Computed values

formula  system  theory  remark  result
amorphous oxide of Ga and Zn in the atomic ratio 5:1  Ga atom (neighbours O at 1.80, 1.81, 1.84 and 1.89 Å; nearest metal Ga at 3.13 Å; 2.36 Å from the defect) at interstitial H (charge +1; as a hydroxyl; nearest metals Ga at 2.4 Å, Zn at 2.5 Å, Zn at 2.5 Å, Ga at 2.6 Å and Ga at 2.8 Å)  LAK on r²SCAN geometries  such values missed their lab check; a learned potential made the glass  quadrupole coupling C_Q of ⁷¹Ga 17.3 MHz; field-gradient asymmetry η 0.46
amorphous In-Ga-Zn oxide (In:Ga:Zn = 3:2:1)  Ga atom (bonded to 4 O; 2.79 Å from the defect) at interstitial H (charge +1; as a hydroxyl; nearest metals Ga at 2.4 Å, Zn at 2.7 Å, In at 2.7 Å, Ga at 2.8 Å and In at 3.2 Å)  DFT-r2SCAN  such values missed their lab check; a learned potential made the glass  quadrupole coupling C_Q of ⁷¹Ga 8.8 MHz; field-gradient asymmetry η 0.64
amorphous Ga-Zn oxide (Ga:Zn = 2:1)  Ga atom (bonded to 4 O; 2.40 Å from the defect) at an O vacancy (charge +2; the missing O was bonded to 2 Ga and 1 Zn; nearest metals Ga at 1.8 Å, Zn at 2.3 Å, Ga at 2.4 Å, Ga at 3.1 Å and Ga at 3.1 Å)  LAK on r²SCAN geometries  such values missed their lab check; a learned potential made the glass  quadrupole coupling C_Q of ⁷¹Ga 23.8 MHz
amorphous Ga-Zn oxide (Ga:Zn = 1:1)  Ga atom (bonded to 5 O; 3.54 Å from the defect) at interstitial H (charge +1; as a hydroxyl; nearest metals Ga at 2.4 Å, Zn at 2.4 Å, Ga at 2.7 Å, Ga at 2.7 Å and Zn at 2.9 Å)  HSE06 on r²SCAN geometries  such values missed their lab check; a learned potential made the glass; includes a lasting rearrangement of the glass  quadrupole coupling C_Q of ⁷¹Ga 25.2 MHz